Task: estimate the r2SCAN+rVV10 result for ZrCp(NMe2)3 adsorbed on bare β-Si3N4(0001) (coverage 0.67 per nm², intact) (remark: partly dissociated, with a bond stretched by over 18%; the surface is metastable, as it has a lower form).
Answer: shortest bond length between an Zr atom of the adsorbate and an N atom of the surface 2.31 Å, shortest bond length between an N atom of the adsorbate and an Si atom of the surface 1.78 Å, largest change in d(Zr–C) from the free to the adsorbed molecule 1.960 Å, largest change in d(Zr–N) from the free to the adsorbed molecule 0.378 Å and largest C-C bond length change upon adsorption 0.058 Å